Calculated properties

According to r²SCAN, N3 O1 Ti3 in I4̄3m, No. 217 has a Ti-site Vzz of -3.75 ×10²¹ V/m², an EFG asymmetry (Ti) of 0.02, a magnitude of CQ(Ti) of 22.4 MHz, a highest Ti NQR frequency of 4.80 MHz, an O-site Vzz of 1.10 ×10²¹ V/m² and an EFG asymmetry (O) of 0.00.

According to r²SCAN, Ba1 Co1 Ni1 P2 in I4̄m2, No. 119 has a P-site Vzz of 0.18 ×10²¹ V/m² and an EFG asymmetry (P) of 1.